Calculated properties

amorphous HfO2 with 6.7×10¹⁴ OH/cm², reaction Hf(NMe2)4 → HfC8H24N4(H)* (in which the surface's O-H bond parts, with what it took from the surface in brackets; Hf(NMe2)4 = tetrakis(dimethylamido)hafnium) at a full inhibitor layer of benzotriazole (bound by benzotriazole + OH* → C6H4N3* + H2O; 4.2 per nm²), 1.19 nm² cell, gas at 10 Pa by transition-state theory on ωB97M-V//r²SCAN+rVV10 (remark: not checked against measurements; a product has no bond to the surface, and might desorb; includes a rearrangement of the surface; one patch of a glass that a learned potential made; other bonds change too; the inhibitors move aside, over an unknown barrier; with estimated vibrations) -> log10 of the net rate per site in s⁻¹ at 150 °C, ignoring competing reactions -20.9, log10 of the net rate per site in s⁻¹ at 250 °C, ignoring competing reactions -18.0, log10 of the net rate per site in s⁻¹ at 350 °C, ignoring competing reactions -15.9